CoTiTaO6 [P4_2nm] was studied in r2SCAN+U, where its shortest Co–O distance equals 1.92 Å, its shortest Ti–O distance equals 1.93 Å and its shortest Ta–O distance equals 1.97 Å.